Computed values

[r²SCAN+rVV10] C13H14Br2Ti (space group #15): average QTAIM charge of Ti = 1.79 e, average QTAIM charge of C = -0.12 e, average QTAIM charge of H = 0.07 e, average QTAIM charge of Br = -0.61 e
[r²SCAN] Mo6Ga31 (space group P-1): average QTAIM charge of Mo = 0.08 e, average QTAIM charge of Ga = -0.01 e
[r²SCAN] Mn3Rh4Si (space group I4/mmm): average QTAIM charge of Mn = 0.84 e, average QTAIM charge of Rh = -0.78 e, average QTAIM charge of Si = 0.60 e
[r²SCAN] Pb7Tl2 (space group #162): average QTAIM charge of Tl = -0.02 e, average QTAIM charge of Pb = 0.01 e
[r²SCAN] Sn2Rh4NiLa (space group #166): average QTAIM charge of La = 1.47 e, average QTAIM charge of Ni = 0.25 e, average QTAIM charge of Rh = -0.71 e, average QTAIM charge of Sn = 0.55 e
[r²SCAN] Cu4Ag3Au2 (space group C2/m): average QTAIM charge of Cu = 0.23 e, average QTAIM charge of Ag = 0.02 e, average QTAIM charge of Au = -0.50 e
[r²SCAN+rVV10] TlPrTe2 (space group R-3m): average QTAIM charge of Tl = 0.50 e, average QTAIM charge of Pr = 1.75 e, average QTAIM charge of Te = -1.12 e
[r²SCAN] InVHfC (space group #187): average QTAIM charge of Hf = 1.56 e, average QTAIM charge of V = 1.20 e, average QTAIM charge of In = -0.70 e, average QTAIM charge of C = -2.05 e
[r²SCAN+U] SrCaMnP2O8 (space group #2): average QTAIM charge of Sr = 1.71 e, average QTAIM charge of Ca = 1.63 e, average QTAIM charge of Mn = 1.58 e, average QTAIM charge of P = 3.86 e, average QTAIM charge of O = -1.58 e
[r²SCAN] LaRh3B (space group Pm-3m): average QTAIM charge of La = 1.49 e, average QTAIM charge of Rh = -0.45 e, average QTAIM charge of B = -0.13 e
[r²SCAN] AuCuPd4 (space group #123): average QTAIM charge of Pd = -0.05 e, average QTAIM charge of Cu = 0.27 e, average QTAIM charge of Au = -0.07 e
[r²SCAN] Al3Zn9Mo2 (space group #164): average QTAIM charge of Mo = -1.15 e, average QTAIM charge of Zn = -0.08 e, average QTAIM charge of Al = 1.02 e
[r²SCAN] Co2Zr2Si (space group #65): average QTAIM charge of Zr = 1.44 e, average QTAIM charge of Co = -1.09 e, average QTAIM charge of Si = -0.70 e
[r²SCAN] SrGe (space group #62): average QTAIM charge of Sr = 1.30 e, average QTAIM charge of Ge = -1.30 e
[r²SCAN+rVV10] CaKGeCl5 (space group #15): average QTAIM charge of K = 0.87 e, average QTAIM charge of Ca = 1.60 e, average QTAIM charge of Ge = 1.17 e, average QTAIM charge of Cl = -0.73 e
[r²SCAN] RhCrSrP2 (space group #119): average QTAIM charge of Sr = 1.45 e, average QTAIM charge of Cr = 0.92 e, average QTAIM charge of Rh = -0.43 e, average QTAIM charge of P = -0.97 e
[r²SCAN] ScCu2Si (space group Cmcm): average QTAIM charge of Sc = 1.60 e, average QTAIM charge of Cu = -0.52 e, average QTAIM charge of Si = -0.56 e
[r²SCAN] Ga8FeHo2 (space group #123): average QTAIM charge of Ho = 1.37 e, average QTAIM charge of Fe = -0.23 e, average QTAIM charge of Ga = -0.31 e
[r²SCAN] Sn3AlBa3 (space group #12): average QTAIM charge of Ba = 1.18 e, average QTAIM charge of Al = 0.45 e, average QTAIM charge of Sn = -1.33 e
[r²SCAN] Zn3Rh4Mn (space group #47): average QTAIM charge of Mn = 0.86 e, average QTAIM charge of Rh = -0.55 e, average QTAIM charge of Zn = 0.45 e
[r²SCAN] ZnPd7P2 (space group #139): average QTAIM charge of Pd = -0.09 e, average QTAIM charge of Zn = 0.56 e, average QTAIM charge of P = 0.05 e
[r²SCAN] NiVLaP2 (space group #119): average QTAIM charge of La = 1.55 e, average QTAIM charge of V = 1.11 e, average QTAIM charge of Ni = -0.07 e, average QTAIM charge of P = -1.29 e
[r²SCAN+rVV10] PbTl2Ge2S6 (space group #15): average QTAIM charge of Tl = 0.67 e, average QTAIM charge of Pb = 1.11 e, average QTAIM charge of Ge = 1.41 e, average QTAIM charge of S = -0.88 e
[r²SCAN] InAgCa2 (space group #225): average QTAIM charge of Ca = 1.33 e, average QTAIM charge of Ag = -1.20 e, average QTAIM charge of In = -1.46 e